First-principles data

The (10-11) surface of SmAl3Br12 (P3121) was studied in r²SCAN+rVV10, where its specific surface energy equals 0.16 J m⁻².

the Ca3O12PbTi4 (101) surface (Pm, No. 6) was studied in r²SCAN+rVV10, where its specific surface energy equals 1.41 J m⁻².

the Mo3Nb4Ti (10-10) surface (R-3m, No. 166) was studied in DFT-PBEsol, where its specific surface energy equals 2.92 J m⁻².

the GaO6TaTi (110) surface (P4_2nm, No. 102) was studied in DFT-r2SCAN, where its specific surface energy equals 0.83 J m⁻².